DFT results

monoclinic HfO2 (space group P21/c), N on O's site next to Si on Hf's site, charge 0, spin 1/2, on the O site with 4 Hf at a mean 2.20 Å, about C1 symmetry, nucleus: N with 1 Si at 1.77 Å and 3 Hf at 2.38 to 2.78 Å, part of the defect and with the most spin | HSE06 (remark: this charge is never the stable one) | a_iso(¹⁴N) 25.5 MHz | axial part b of the ¹⁴N hyperfine interaction (A∥ = a_iso + 2b) 35.6 MHz | ¹⁴N quadrupole coupling constant e²qQ/h 4.82 MHz | η_EFG 0.83 | spin-up minus spin-down electron count in the atom's Voronoi cell 0.774 electrons | spin-up minus spin-down s occupation in the atom's PAW sphere 0.019 electrons
amorphous SiO₂ with 4.1 OH/nm², reaction O-Si(OEt)3* + H2O → O-Si(OH)(OEt)2* + EtOH (co-reactant's ligand exchange; following O-H* + Si(OEt)4 → O-Si(OEt)3* + EtOH; the grafted Si is bonded to one O of the surface), 1.45 nm² supercell | HSE06-D3(BJ)//r2SCAN+rVV10 (remark: r2SCAN+rVV10 missed its lab check on barriers; a higher saddle may lie on the way; a lower path may exist; one patch of a glass that a learned potential made) | activation barrier relative to the adsorbed state 1.16 eV | ETS relative to separated reactants 0.69 eV | barrier for the back reaction of the adsorbed products 0.72 eV
Si (space group Fd-3m), in shear on (111) along [11-2], other stresses relaxed | r2SCAN (remark: not checked against measurements) | critical engineering shear strain at the stress peak 35 %
clean CoSi₂(111) surface with Si–Co–Si trilayer termination, Si atom (in Cl2Si; bonded to 2 Cl, and to Co and Si of the surface) of reacted SiHCl3 (split into Cl2Si (on Co and Si), H (on Si) and Cl (on Co and Si)), areal coverage of 0.91 per square nanometer | RPBE ΔSCF on r2SCAN+rVV10 geometries (remark: not checked against measurements; other products may be lower) | Si 2p3/2 CLS after adding the surface's pre-adsorption work function (ref. Si bonded to H and 3 Cl in SiHCl₃ gas) -3.06 eV
hexagonal SrNi₃Ge₂ (space group P6₃/mmc, no. 194) | HSE06 (remark: not checked against measurements; this method has a lower state, which isn't used) | spin-summed Fermi surface area 23.3 Å⁻² | average Fermi velocity 8.13 ×10⁵ m/s | density of states at the Fermi level 0.332 states/(eV atom)
SiH3(NiPr2) adsorbed on amorphous Si3N4 with 4.3 NH2 and 4.3 NH per nm², coverage 0.86 per nm², intact | rev-vdW-DF2//r2SCAN+rVV10 (remark: not checked against measurements; one small patch, and a learned potential made the glass; the surface is metastable, as it has a lower form) | E_slab+ads − E_slab − E_ads,free -0.59 eV
amorphous Al₂O₃ with 7.2 OH/nm², reaction Zr(NMe2)4 → Zr(NMe2)3* + NMe2* (Zr(NMe2)4 = tetrakis(dimethylamido)zirconium), surface cell area 1.11 nm², p = 10 Pa | transition-state theory on r2SCAN+rVV10 (remark: this method missed its lab check on sticking probabilities; crowded by its periodic images; includes a surface proton's move; one patch of a glass that a learned potential made; other bonds change too; the saddle may be that of another motion; the slab has a lower form; with estimated vibrations) | log10 of the attempt frequency for reaction from the adsorbed state in s⁻¹ at 250 °C 11.8 | base-10 logarithm of the unimolecular rate constant from the adsorbed state in s⁻¹ at 250 °C 1.5
clean ruthenium (0001) surface, reaction RuO4 → RuO3* + O* at a full inhibitor layer of 2,2,6,6-tetramethyl-3,5-heptanedione (enol) (bound by Hthd → C11H19O2* + ½ H2; 1.9 per nm²), surface cell area 1.57 nm², p = 10 Pa | transition-state theory on rev-vdW-DF2//r2SCAN+rVV10 (remark: not checked against measurements; from a constrained structure, not a true saddle; the inhibitors move aside, over an unknown barrier; the top may be a constrained point on the way into the layer; with estimated vibrations) | log10 of the reactive sticking probability at 250 °C -0.1